First-principles data

* LiMgAs [F-43m]: r²SCAN bulk modulus 51 GPa
* As2BiO6P [No. 2]: r2SCAN+rVV10 density 5.43 g/cm³, cohesive energy 4.38 eV/atom
* Cu31GdO48 [No. 146]: r2SCAN+U formation energy -0.57 eV/atom
* KPt4Th [No. 166]: r²SCAN formation energy -0.78 eV/atom
* ZnSnN2 [P-4m2]: HSE06 theoretical least direct gap 1.17 eV, theoretical band gap with spin-orbit coupling 1.17 eV, density 6.56 g/cm³, energy above competing phases 40 meV/atom
* AlAs3Ca3 [No. 62]: r²SCAN formation energy -1.27 eV/atom
* MoGeSi [Cmcm], (001) surface: r²SCAN (remark: on (001), next to Mo) barrier to splitting adsorbed H2 in r2SCAN 0.25 eV, transition-state energy for splitting H2 in r2SCAN -0.36 eV
* MgCr4Pd5Pt2 [P4/mmm]: r²SCAN bulk modulus 157 GPa